P21212 Pd7Se4(010) on C2/c SrSiO3(100), fit 2 was studied in r2SCAN+rVV10 with HSE06 band edges (remark: this method failed a lab check: a barrier's change between two metals on one substrate), where its electron injection barrier equals 3.04 eV and its hole injection barrier equals 3.41 eV.
Within r2SCAN with HSE06 band edges, Er3Si5 on ZnTe(001) (remark: this method failed a lab check: a barrier's change between two contacts on one III–V crystal; this method failed a lab check: a barrier's change between two nitrides or other such compounds on Si or Ge; 4f levels left out) is found to have an electron injection barrier of 0.807 eV and a hole injection barrier of 1.15 eV.
Within r2SCAN+rVV10, Pmmn Ag3Sn(100) on R-3m Sr2NI(11-20) is found to have a shortest distance across the interface of 2.09 Å and a dipole potential step across the interface of 2.08 eV.
Within r2SCAN+rVV10 with HSE06 band edges, the 2D heterostructure CH/ZrSeS (remark: unreliable, as it has next to no gap) is found to have a conduction band lineup (top layer measured from the bottom layer) of 3.51 eV.